r2SCAN+rVV10 predicts that a-Hf0.83W0.17Ox (remark: a learned potential made the glass) has an average Born dynamical charge of hafnium of 5.03 e, an average Born dynamical charge of oxygen of -2.37 e and an average Born dynamical charge of tungsten of 5.88 e.